Calculated properties

crystal & system & method & remark & mean bond length in cation plane 1 from each surface, averaged over both sides [Å] & mean bond length in cation plane 2 from each surface, averaged over both sides [Å] & mean bond length in cation plane 3 from each surface, averaged over both sides [Å] \\
\hline
antipolar Pbca ZrO2 (211) slab in vacuum (5 cation layers) & top and bottom surfaces each with 4 O swapped for as many NH per 91 Å², Miller indices of the 10.1 × 5.3 × 5.1 Å cell & r²SCAN+rVV10 & not checked against measurements & 2.147 & 2.150 & 2.150 \\